Simulation summary

r2SCAN+SOC gives SrLiSb in P4/nmm an energy of formation of -1.13 eV/atom.
RS-DDH predicts that Au2AgTeSe3I in Cm (-1.5% axial strain in the [001] direction) has a computed band gap of 1.31 eV.